DFT (LDA) run on Ag4ZnCdGe2Se6Te2 (Pm) (remark: doubtful: it includes the strain energy of another functional's geometry) finished: excess enthalpy over a mechanical mixture of Amm2 Ag2ZnGeSe3Te and Amm2 Ag2CdGeSe3Te = 0.910 meV atom⁻¹